Simulation summary

Ti(cyclo[CCHCHCHCH]) adsorbed on Si/Ti-terminated C54-TiSi2(131) (axes a < b < c)
functional: rev-vdW-DF2
d(Ti_ads–Si_surf), shortest: 2.40 Å
nearest-neighbor distance from adsorbate Ti to surface Ti: 2.79 Å
d(C_ads–Si_surf), shortest: 1.91 Å
d(C_ads–Ti_surf), shortest: 2.39 Å
longest intra-adsorbate Ti-C bond length: 2.42 Å
r_max(C–C), adsorbate-internal bonds: 1.45 Å